First-principles data

MgGaAlTe4 (No. 82) by r2SCAN+rVV10 shifted to the HSE06 gap → calculated E_onset − E_g 0.56 eV, direct absorption edge (α = 10 μm⁻¹) 2.93 eV, 589 nm absorption coefficient due to k-conserving transitions 0.00 per μm, η_max of an ideal 0.5 μm thick solar cell (direct transitions only) 5.4 %
C15H15N5O4 (No. 2) by r2SCAN+rVV10 shifted to the HSE06 gap → calculated E_onset − E_g 0.04 eV, direct absorption edge (α = 10 μm⁻¹) 2.13 eV, 589 nm absorption coefficient due to k-conserving transitions 0.00 per μm, η_max of an ideal 0.5 μm thick solar cell (direct transitions only) 19.7 %
InO (I4/mmm) by r2SCAN shifted to the HSE06 gap → calculated E_onset − E_g 0.02 eV, direct absorption edge (α = 10 μm⁻¹) 3.61 eV, η_max of an ideal 0.5 μm thick solar cell (direct transitions only) 28.9 %
RbAg(SO4)2 (No. 12) by r2SCAN shifted to the HSE06 gap → calculated E_onset − E_g 0.01 eV, direct absorption edge (α = 10 μm⁻¹) 1.88 eV, 589 nm absorption coefficient due to k-conserving transitions 19 per μm, η_max of an ideal 0.5 μm thick solar cell (direct transitions only) 28.5 %
ordered Ga0.5Al0.5Sb (No. 160) by r2SCAN+rVV10 shifted to the HSE06 gap → calculated E_onset − E_g 0.08 eV, direct absorption edge (α = 10 μm⁻¹) 2.35 eV, 589 nm absorption coefficient due to k-conserving transitions 4.8 per μm, η_max of an ideal 0.5 μm thick solar cell (direct transitions only) 28.3 %
Bi5MnFe4O15 (No. 1) by r2SCAN+U shifted to the HSE06 gap → calculated E_onset − E_g 0.57 eV, direct absorption edge (α = 10 μm⁻¹) 3.63 eV, 589 nm absorption coefficient due to k-conserving transitions 0.00 per μm, η_max of an ideal 0.5 μm thick solar cell (direct transitions only) 3.4 %
CsRbCu2S2 (P21/m) by r2SCAN+rVV10 shifted to the HSE06 gap → calculated E_onset − E_g 0.00 eV, direct absorption edge (α = 10 μm⁻¹) 2.87 eV, 589 nm absorption coefficient due to k-conserving transitions 0.00 per μm, η_max of an ideal 0.5 μm thick solar cell (direct transitions only) 9.6 %
Sr3Te2Se (No. 71) by r2SCAN+rVV10 shifted to the HSE06 gap → calculated E_onset − E_g 0.71 eV, direct absorption edge (α = 10 μm⁻¹) 3.43 eV, 589 nm absorption coefficient due to k-conserving transitions 0.00 per μm, η_max of an ideal 0.5 μm thick solar cell (direct transitions only) 2.2 %